First-principles data

formula; space group; system; method; remark; result
Cd₂Hg₂STe₃; P3m1, #156; -; PET-MAD-S 1.6 (machine-learned potential); -; mean atomic volume 32.9 Å^3/atom
BrClI₂Rb₂; Cm, #8; [001], [010] shear strain component = +3.38%; r2SCAN; -; theoretical band gap 2.26 eV
BaCu₂Ge₂Y; P-3m1, #164; -; PBEsol; -; "resistivity–mean free path product in the basal plane 21.80 10⁻¹⁶ Ω m²; ρλ figure of merit for c-axis transport 29.77 10⁻¹⁶ Ω m²; polycrystalline Poisson's ratio ν (Hill average) 0.249; longitudinal wave speed c_L in a polycrystal 4.394 km/s; S-wave velocity of the polycrystalline material 2.541 km/s; Debye temperature from elastic constants 302.3 K"
CNNbV; I4₁md, #109; -; LDA; doubtful: it includes the strain energy of another functional's geometry; E_form -0.95 eV/atom
HgO₄Zn₃; P-4m2, #115; -; MACE-MPA-0 (machine-learned potential); without LO-TO splitting; highest Γ-point phonon frequency 493 cm^-1
Fe₅Ir; Cmmm, #65; -; rev-vdW-DF2; doubtful: it includes the strain energy of another functional's geometry; E_form 0.00 eV/atom
PdPtTe₂; Pmmm, #47; -; PET-OMat-S (machine-learned potential); -; K_0 70 GPa
GdScO2; R-3m; -; r2SCAN; -; "elastic stiffness constant C44 52.79 GPa; largest local magnetic moment (spin contribution) 6.928 μB; polycrystalline Poisson's ratio ν (Hill average) 0.303; longitudinal wave speed c_L in a polycrystal 5.849 km/s; S-wave velocity of the polycrystalline material 3.109 km/s; Debye temperature from elastic constants 399.3 K"